DFT results

Formula	Space group	Case	Functional	Remark	Result
ZrFe3Ge2	P63/mmc	-	DFT (r2SCAN)	-	largest atom-resolved magnetic moment 2.82 Bohr magnetons; magnetization 0.00 T; abs(P(EF)) 0.00 %; energy change from FM to the most stable non-FM ordering -51 meV per magnetic atom
CaAg2O4	I41/a	-	r²SCAN+U	-	elongation of the Wulff shape 1.12; flatness of the Wulff polyhedron 1; mean surface energy of the equilibrium morphology 1.26 J/m2; formation energy ΔEf for a 5 nm crystallite -1.067 eV per atom; particle sphericity from the Wulff construction 0.92; proportion of the equilibrium crystal habit covered by {001} faces 7.7 %
orthorhombic FeSb3O7	#20	element: Fe	PBEsol+U+V	-	mean Hubbard parameter U from linear-response calculations 6.60 eV; mean linear-response V (metal–ligand) 1.21 eV; d-orbital contribution to the valence band maximum from PBEsol+U+V 4 %
orthorhombic La2Ir2Cu	#71	-	DFT (r2SCAN)	-	theoretical VBM–CBM gap 0.00 eV
tetragonal Th2Ge	#140	(312) surface	r²SCAN+rVV10	-	specific surface energy 1.57 J/m2
tetragonal Ba2MgGe2O7	#113	(001) surface	DFT (r2SCAN)	-	r²SCAN adsorption energy E_ads of molecularly adsorbed H2 -0.12 eV
tetragonal Rh3ZnAl2	#123	-	DFT (r2SCAN)	-	net magnetization 0.00 μB per atom
MgMo2O4	Fd-3m	-	hybrid DFT (HSE06)	-	largest atom-resolved magnetic moment 1.58 Bohr magnetons; magnetization 0.00 T
cubic Ca7MgF16	#225	-	PBE0	-	formation enthalpy -4.01 eV per atom
hexagonal MgMoN2	#194	-	DFT (r2SCAN)	-	theoretical VBM–CBM gap 0.84 eV
orthorhombic calcium zirconium trioxide	#62	face: (0 1 0)	DFT (r2SCAN)	-	surface energy of the most stable (010) termination 1.18 J/m2
monoclinic Ag2Al2Te3S	#5	neutral S-site vacancy (V_{S})	DFT (r2SCAN)	-	net moment change per monovacancy (ΔM_vac) 0.00 Bohr magnetons
rhombohedral Tl2Nb3S6	#155	-	DFT (r2SCAN)	-	B0 58 GPa
monoclinic Ca4Ni3C5	#12	-	DFT (r2SCAN)	-	net magnetization 0.00 μB per atom
orthorhombic Pr2Zr3O8Cl2	#60	-	DFT (r2SCAN)	-	shear modulus G 40 GPa; Young modulus 100 GPa
orthorhombic Mo2O4(P2O7)	#62	-	DFT (r2SCAN)	-	formation enthalpy -2.17 eV per atom
orthorhombic Sc2PtSi3	#38	-	DFT (r2SCAN)	-	net magnetization 0.00 μB per atom
trigonal Hf2(CN2)N2	#164	In incorporated on the Hf sublattice (In_{Hf})	the study of a defect (r²SCAN, against HSE06's band edges)	-	defect formation energy at mid-gap under the most favorable growth conditions 1.56 eV
rhombohedral Y2Au2Zn15	#166	(0001) surface	RPBE	-	ΔE_ads of undissociated CO at the RPBE level -0.64 eV
triclinic YCu8Mn7O16	#2	-	r²SCAN+U	-	theoretical density 5.34 g/cm^3; energy relative to competing phases 35 meV per atom
orthorhombic WMo	#65	(111) surface	DFT (PBEsol)	-	E_vac − EF 4.76 eV
cubic Ta4C3N	#221	(100) surface	DFT (r2SCAN)	on the Ta2CN side of (100), O next to Ta, H to C and Ta	r²SCAN barrier height ΔE‡ for dissociating adsorbed H2O 0.50 eV; TS energy for H2O bond scission calculated with the r2SCAN meta-GGA -0.259 eV
cubic CdZn3Se4	#215	(110) surface	r²SCAN+rVV10	-	specific surface energy 0.52 J/m2
Zr3Mo8SiO32	P1	no spin	r²SCANh	-	formation enthalpy -2.40 eV per atom